With r2SCAN meta-GGA, we obtain for tetragonal RaFe$_2$S$_4$ in I4/m a S NQCC (absolute value) of 8.23 MHz and a highest-frequency S NQR line of 4.14 MHz.
Calculations on hexagonal Ba$_3$CrS$_5$ in P6$_3$/mcm with r²SCAN+rVV10 yield a Cr NQCC (absolute value) of 2.31 MHz and a highest-frequency Cr NQR line of 1.15 MHz.